Calculated properties

Mo2Ru3Al [Cmmm, orthorhombic] | r2SCAN+SOC | formation energy from the elements: -0.2 eV per atom
Ba6ZrSe8 [Fm-3m, cubic] | vdW-DF3-opt1 | formation energy from the elements: -1.9 eV per atom
Ru2W3C2N3 [P-6m2, hexagonal] | HSE06 hybrid DFT (remark: doubtful) | formation energy from the elements: 0.2 eV per atom
Ca2NiN2 [I4/mmm, tetragonal] | DFT-LDA (remark: doubtful: it includes the strain energy of another functional's geometry) | formation energy from the elements: -0.9 eV per atom
Ge3S4Se2 [C2/m, monoclinic] | SG4 (remark: doubtful: it includes the strain energy of another functional's geometry) | formation energy from the elements: -0.2 eV per atom
sulvanite-type copper vanadium telluride | SCAN | formation energy from the elements: -0.3 eV per atom
Ta2Nb4AsP5 [Cm, monoclinic] | DFT-LDA (remark: doubtful: it includes the strain energy of another functional's geometry) | formation energy from the elements: -1.0 eV per atom
Ta2V3Ni [R-3m, rhombohedral] | PET-OMat-S (machine-learned potential) | formation energy from the elements: -0.2 eV per atom